Simulation summary

AlN, silicon–vacancy complex ($\mathrm{Si_{Al}}$–$\mathrm{V_{N}}$), charge -3, spin 1/2, about Cs symmetry, nucleus: Al with 4 N at 1.83 to 2.03 Å, 2.77 Å from the atom with the most spin
functional: r²SCAN on HSE06 geometries
remark: the isotropic part lacks core polarization
isotropic component of the aluminum-27 hyperfine interaction: -5.90 MHz
²⁷Al dipolar hyperfine coupling b (A$_{∥}$ = a$_{iso}$ + 2b): 0.27 MHz

corundum (Al$_{2}$O$_{3}$), carbon–gallium complex ($\mathrm{C_{O}}$–$\mathrm{Ga_{Al}}$), charge 0, spin 1, about C1 symmetry, nucleus: Al with 5 O at 1.85 to 1.99 Å and 1 C at 1.94 Å, 1.94 Å from the atom with the most spin
functional: PBEsol on HSE06 geometries
remark: the isotropic part lacks core polarization
isotropic component of the aluminum-27 hyperfine interaction: 7.86 MHz
²⁷Al dipolar hyperfine coupling b (A$_{∥}$ = a$_{iso}$ + 2b): 3.87 MHz